Simulation summary

Q: What does PBEsol on r2SCAN+rVV10 geometries give for Hf-doped rutile TiO2 (1 Hf replacing Ti in 8 formula units) ((110)-oriented film under 0% epitaxial strain, C2/m symmetry, axes of the ideal rutile cell, a ≤ b) (remark: not checked against measurements; for one orientation of the dopants)?
A: The average Born effective charge of Ti along the a axis is 6.01 e, the avg. Ti Born effective charge (BEC, bb component) is 6.01 e, the site-averaged BEC of Ti along c is 7.38 e, the average Born effective charge of Hf along the a axis is 5.88 e, the avg. Hf Born effective charge (BEC, bb component) is 5.88 e and the site-averaged BEC of Hf along c is 7.05 e.

Q: What does PBEsol on r2SCAN+rVV10 geometries give for perovskite CaTiO3 with 2 La for Ca and 2 Ga for Ti in 8 formula units (one quasi-random cell, stress-free, space group Pm, pseudocubic axes a ≤ b ≤ c) (remark: not checked against measurements)?
A: The average Born effective charge of Ti along the a axis is 6.76 e, the avg. Ti Born effective charge (BEC, bb component) is 6.43 e, the site-averaged BEC of Ti along c is 6.24 e, the average Born effective charge of Ga along the a axis is 3.34 e, the avg. Ga Born effective charge (BEC, bb component) is 4.12 e and the site-averaged BEC of Ga along c is 4.09 e.

Task: estimate the PBEsol on r2SCAN+rVV10 geometries result for Si-doped rutile TiO2 (1 Si replacing Ti in 8 formula units) ((110)-oriented film under 0% epitaxial strain, C2/m symmetry, axes of the ideal rutile cell, a ≤ b) (remark: not checked against measurements; for one orientation of the dopants).
Answer: average Born effective charge of Ti along the a axis 5.90 e, avg. Ti Born effective charge (BEC, bb component) 5.90 e, site-averaged BEC of Ti along c 7.21 e, average Born effective charge of Si along the a axis 4.70 e, avg. Si Born effective charge (BEC, bb component) 4.70 e and site-averaged BEC of Si along c 5.33 e

Q: What does PBEsol on r2SCAN+rVV10 geometries give for perovskite SrTiO3 with 1 Hf for Ti in 4 formula units ((001) film at -1% biaxial strain, space group P4, pseudocubic axes a ≤ b) (remark: not checked against measurements; functionals give different space groups; for one orientation of the dopants)?
A: The average Born effective charge of Ti along the a axis is 6.88 e, the avg. Ti Born effective charge (BEC, bb component) is 6.88 e, the site-averaged BEC of Ti along c is 6.16 e, the average Born effective charge of O along the a axis is -3.08 e, the avg. O Born effective charge (BEC, bb component) is -3.08 e and the site-averaged BEC of O along c is -2.95 e.

Task: estimate the PBEsol on r2SCAN+rVV10 geometries result for rutile TiO2 ((100) film at +0.5% biaxial strain, space group Pnnm, the ideal rutile cell's axes) (remark: not checked against measurements).
Answer: average Born effective charge of Ti along the a axis 6.26 e, avg. Ti Born effective charge (BEC, bb component) 6.36 e, site-averaged BEC of Ti along c 7.66 e, average Born effective charge of O along the a axis -3.13 e, avg. O Born effective charge (BEC, bb component) -3.18 e and site-averaged BEC of O along c -3.83 e

Q: What does PBEsol on r2SCAN+rVV10 geometries give for Zr-doped rutile TiO2 (1 Zr replacing Ti in 8 formula units) (coherent (110) epitaxy on SnO2, film symmetry Cm, indexed on the ideal rutile cell with a ≤ b) (remark: not checked against measurements; functionals give different space groups; for one orientation of the dopants)?
A: The average Born effective charge of Ti along the a axis is 5.64 e, the avg. Ti Born effective charge (BEC, bb component) is 5.64 e, the site-averaged BEC of Ti along c is 6.33 e, the average Born effective charge of Zr along the a axis is 6.04 e, the avg. Zr Born effective charge (BEC, bb component) is 6.04 e and the site-averaged BEC of Zr along c is 7.34 e.

Q: What does PBEsol on r2SCAN+rVV10 geometries give for an anatase cell of 8 TiO2 units in which beryllium replaces 1 of the titanium atoms and fluorine replaces 2 of the oxygen atoms (relaxed to zero stress, lowest-energy configuration sampled, SG P1, axes as in ideal anatase, a ≤ b) (remark: not checked against measurements)?
A: The average Born effective charge of Ti along the a axis is 6.21 e, the avg. Ti Born effective charge (BEC, bb component) is 5.74 e, the site-averaged BEC of Ti along c is 5.35 e, the average Born effective charge of Be along the a axis is 2.43 e, the avg. Be Born effective charge (BEC, bb component) is 2.15 e and the site-averaged BEC of Be along c is 2.52 e.